Calculations on AgCrTe2 [Cm, no. 8] with r²SCAN (remark: not the ground state) yield a maximum local spin moment of 3.248 μ_B. In the lab, unstrained B4Mn (C2/m) shows a density of 4.45 g/cm³ (X-ray density). Calculations on B4Mn [Pnnm, no. 58] (uniaxial strain ∥ [001]: -1.5%) with PBEsol yield an a of 4.584 Å, a b lattice parameter of 5.342 Å, a lattice parameter c of 2.875 Å, a density ρ of 4.631 g/cm3, a mean NN distance of 1.770 Å and a minimum distance from Mn to its nearest neighbors of 2.003 Å.